First-principles data

1. gas-phase reaction Cr(CO)5(NCMe) → Cr(CO)5 + MeCN, NCMe: acetonitrile: a collision-limit estimate on CCSD(T)//PBE0-D3(BJ) (remark: not checked against measurements; the program warned about an electronic state) upper limit of log10 k∞ (k∞ in s⁻¹) at 200 °C 3.1, upper limit of log10 k∞ (k∞ in s⁻¹) at 300 °C 5.7, upper limit of log10 k∞ (k∞ in s⁻¹) at 400 °C 7.6
2. gas-phase reaction CuCp(NCMe) → CuCp + MeCN, NCMe: acetonitrile: a collision-limit estimate on r2SCAN-D4//PBE0-D3(BJ) (remark: not checked against measurements) upper limit of log10 k∞ (k∞ in s⁻¹) at 200 °C -3.6, upper limit of log10 k∞ (k∞ in s⁻¹) at 300 °C 0.0, upper limit of log10 k∞ (k∞ in s⁻¹) at 400 °C 2.6
3. gas-phase reaction TiF(OMe)3 → TiF(OMe)2 + OMe: a collision-limit estimate on ωB97M-V//PBE0-D3(BJ) (remark: not checked against measurements; unsure, as CCSD(T) disagrees) upper limit of log10 k∞ (k∞ in s⁻¹) at 200 °C -22.2, upper limit of log10 k∞ (k∞ in s⁻¹) at 300 °C -14.9, upper limit of log10 k∞ (k∞ in s⁻¹) at 400 °C -9.8
4. gas-phase reaction TaF5(PH3) → TaF5 + PH3: a collision-limit estimate on ωB97M(2)//PBE0-D3(BJ) (remark: not checked against measurements) upper limit of log10 k∞ (k∞ in s⁻¹) at 200 °C 10.3, upper limit of log10 k∞ (k∞ in s⁻¹) at 300 °C 11.4, upper limit of log10 k∞ (k∞ in s⁻¹) at 400 °C 12.2
5. gas-phase reaction NiCl2(NCMe) → NiCl2 + MeCN, NCMe: acetonitrile: a collision-limit estimate on ωB97M(2)//PBE0-D3(BJ) (remark: not checked against measurements) upper limit of log10 k∞ (k∞ in s⁻¹) at 200 °C 6.0, upper limit of log10 k∞ (k∞ in s⁻¹) at 300 °C 7.7, upper limit of log10 k∞ (k∞ in s⁻¹) at 400 °C 8.9
6. the gas-phase reaction LaCp2Me → LaCp2 + Me: a collision-limit estimate on CCSD(T)//PBE0-D3(BJ) (remark: not checked against measurements; a large T1 diagnostic) upper limit of log10 k∞ (k∞ in s⁻¹) at 200 °C -11.7, upper limit of log10 k∞ (k∞ in s⁻¹) at 300 °C -6.6, upper limit of log10 k∞ (k∞ in s⁻¹) at 400 °C -3.0
7. gas-phase reaction GaCl3(py) → GaCl3 + pyridine, py: pyridine: a collision-limit estimate on r2SCAN-D4//PBE0-D3(BJ) (remark: not checked against measurements) upper limit of log10 k∞ (k∞ in s⁻¹) at 200 °C 2.1